Simulation summary

- reaction N2H4* → 2 NH2* on Ir(111) precovered with 1.9 (MeCp) per nm², 1.61 nm² cell: rev-vdW-DF2 transition-state N–N bond length for the bond being broken 1.81 angstrom, transition-state imaginary-mode wavenumber with immobile slab atoms, sign dropped 382 cm⁻¹, q_ads(TS), net Bader charge 0.02 e, zero-point vibrational energy correction to the forward reaction barrier -0.08 eV
- surface reaction N2(ad) → 2 N(ad) on Ru(0001) with coadsorbed NH (5.9 nm⁻²), 1.02 nm² cell: rev-vdW-DF2 (remark: the barrier may be too high, as the path starts above the reactants' lowest state) transition-state N–N bond length for the bond being broken 1.73 angstrom, transition-state imaginary-mode wavenumber with immobile slab atoms, sign dropped 601 cm⁻¹, q_ads(TS), net Bader charge -1.26 e, zero-point vibrational energy correction to the forward reaction barrier -0.08 eV